{"compound": "interstitial H near the interface of SiO2 on the polar faces of GaN", "system": "4.8 Å into the GaN from interface 2, the N face, (000-1), of GaN against SiO2, bonded to 1 N at charge +1, bonded to 3 Ga at charge -1", "method": "HISS", "remark": "one site in one model; a metastable level in HSE06; the same calculation in HSE06 missed its lab check", "(0/-1) charge transition level above the VBM of GaN [eV]": 2.24}